Computed values

When the (10-11) surface of DyAg3Te3 in R-3 is calculated with band alignment (HSE06, as a correction to r2SCAN+rVV10) (remark: a learned potential puts a cut that couldn't be used 0.06 J/m² lower; 4f levels left out), the limiting barrier from GaAs by HSE06 is -0.07 eV, the barrier for holes from GaAs by HSE06 at the most stable face is -0.07 eV and the barrier for electrons from GaAs by HSE06 at the most stable face is 0.36 eV.